DFT results

Within SCAN, GaBP₂ in P3m1, #156 (remark: doubtful: it includes the strain energy of another functional's geometry) is found to have an E_f of -0.16 eV atom⁻¹.
Within BLYP, the (001) surface of AgReO4 in I41/a (11.3 Å film) is found to have a calculated electronic band gap of 1.98 eV.
Within GGA-PBEsol, calcite-type VBO₃ in R3̄c, #167 is found to have a density of electronic states g(E) within roughly 0.4 eV on either side of the Fermi level of 0.436 states/eV per atom, a spin polarization near E_F of 100 % and a maximum local spin moment of 1.902 Bohr magnetons.
Within GGA-PBEsol, a neutral Ti-on-Hf antisite in Hf3TiN4 in Pm-3m (32-atom cell, from the pure elements) (remark: doubtful: it includes the strain energy of another functional's geometry) is found to have a formation enthalpy of 0.12 eV.
Within PET-OMat-S (machine-learned potential), InAl₅Ga₆As₃Sb₉ in Cm, #8 is found to have a mean atomic volume of 28.9 Å³/atom.
Sn₂SeO₃ in R3̄m, #166 was studied in MACE-MPA-0 (machine-learned potential), where its bulk modulus equals 77 GPa.
Within r2SCAN+rVV10, gamma-HMnO₂ in P2₁/c, #14 is found to have a maximum local spin moment of 3.205 Bohr magnetons.
The neutral V_{N} defect (site 2 of 8) in Ge₄SnSiN₈ in P1, #1 (28-atom cell) was studied in r2SCAN+D3(BJ), where its maximum local spin moment equals 0.181 Bohr magnetons.
CdPbSe₂ in R3̄m, #166 was studied in PET-OMAD-S (machine-learned potential) (remark: without LO-TO splitting), where its highest phonon wavenumber at q = 0 (without LO–TO splitting) equals 158 cm⁻¹.
AlGaScN₃(010) surface in Imm2, #44 (6.6 Å film) was studied in PET-OMat-S (machine-learned potential), where its E_surf equals 0.92 J/m².
CdTl₂GeTe₄(100) surface in I4̄2m, #121 (4.2 Å film) was studied in PW91, where its E_vac − E_CBM equals 4.34 eV.
A neutral Zn vacancy in Zn2GaAl3O8 in R-3m (28-atom cell, from the pure elements) was studied in BLYP, where its formation enthalpy equals 6.29 eV.
Within PBE+D3(BJ), a nanosheet of WSeTe in P6₃mc, #186 (3 layers) is found to have a mean nearest-neighbor separation of 2.602 Å, a thickness excluding van der Waals radii of 16.79 Å and an average spacing between adjacent layers of 6.636 Å.
Within GGA-PBE, a thin (001)-oriented layer of NiGe (about 9 Å thick) is found to have a work function φ of 4.46 eV.
VSiC₂ in P6₃mc, #186 was studied in GGA-PBE, where its density of electronic states g(E) within roughly 0.4 eV on either side of the Fermi level equals 0.530 states/eV per atom.
The (100) surface of GaAl4P5 in I-4m2 (3.9 Å film) was studied in GGA-PBE, where its E_surf equals 0.68 J/m².